Q: What does r²SCAN give for a Ga atom (bonded to 5 O; 3.07 Å from the defect) at an O vacancy holding two H (charge +2; as one H on metal and a hydroxyl; the missing O was bonded to 4 Zn; nearest metals Zn at 1.8 Å, Zn at 1.9 Å, Zn at 2.1 Å, Zn at 2.4 Å and Zn at 3.4 Å) in amorphous Ga-Zn oxide (Ga:Zn = 1:2) (remark: such values missed their lab check; a learned potential made the glass; the sign means little, as η is near 1)?
A: The ⁷¹Ga quadrupole coupling constant (C_Q) is 20.9 MHz and the EFG asymmetry parameter η is 0.96.

Task: estimate the HSE06 on r2SCAN geometries result for a Ga atom (bonded to 4 O; 3.38 Å from the defect) at an O vacancy (charge 0; the missing O was bonded to 1 In and 2 Ga; nearest metals Ga at 1.5 Å, In at 1.8 Å, Ga at 2.3 Å, Ga at 3.2 Å and Ga at 3.4 Å) in amorphous In-Ga oxide (In:Ga = 1:5) (remark: such values missed their lab check; a learned potential made the glass).
Answer: ⁷¹Ga quadrupole coupling constant (C_Q) 12.4 MHz